First-principles data

Formula  Symmetry  System  Method  Remark  Result
orthorhombic CdV$_2$O$_4$  Cmcm, orthorhombic  -  DFT (PBEsol)  not the ground state; without LO-TO splitting  ω$_{max}$(Γ) 643 cm-1
orthorhombic RhSn  Pnma, orthorhombic  biaxially strained by -1.2% in the (100) plane  r2SCAN meta-GGA  -  average DOS within approximately ±0.2 eV of the Fermi level 0.409 states/eV per atom; elastic strain energy 2.554 meV per atom; average in-plane stress (σ$_{xx}$ + σ$_{yy}$)/2 (tensile > 0) -1.755 GPa